Calculated properties

With PBEsol on HSE06 geometries, we obtain for an interstitial Ru atom (Ru_i) in silicon (charge +1, spin 1/2, about D2d symmetry, nucleus: Si with 4 Si at 2.35 Å, 5.95 Å from the atom with the most spin, mean of 4 alike) (remark: the isotropic part lacks core polarization) a Fermi-contact hyperfine coupling a for silicon-29 of -6.44 MHz and an anisotropic ²⁹Si hyperfine constant b (A∥ = a + 2b) of -0.87 MHz.